Calculated properties

With r2SCAN, we obtain for the N-S pair, with N interstitial and S substituting off-center for Al, in aluminium [Fm-3m] (108-site supercell, 4.54 Å apart, sharing no host neighbours, N beside 4 Al, S beside 3 Al) a change in relaxation volume upon pair formation of -0.1 Å^3, a largest displacement among the host lattice atoms of 0.13 Å, a QTAIM atomic charge q(N) of -2.47 e, a minimum N-Al distance of 1.84 Å, a QTAIM atomic charge q(S) of -1.78 e and a minimum S-Al distance of 2.40 Å.

Calculations on the interstitial-interstitial C–O complex in copper [Fm-3m] (108-site supercell, 4.34 Å apart, sharing no host neighbours, C beside 6 Cu, O beside 6 Cu) with r2SCAN yield a change in relaxation volume upon pair formation of -0.2 Å^3, a largest displacement among the host lattice atoms of 0.19 Å, a QTAIM atomic charge q(C) of -0.93 e, a minimum C-Cu distance of 1.90 Å, a QTAIM atomic charge q(O) of -1.14 e and a minimum O-Cu distance of 1.96 Å.

With r2SCAN, we obtain for a pair of C atoms occupying interstitial sites in elemental rhodium [Fm-3m] (108-site supercell, 2.88 Å apart, sharing 2 host neighbours, each C beside 6 Rh) a change in relaxation volume upon pair formation of -0.1 Å^3, a largest displacement among the host lattice atoms of 0.13 Å, a QTAIM atomic charge q(C) of -0.55 e and a minimum C-Rh distance of 1.97 Å.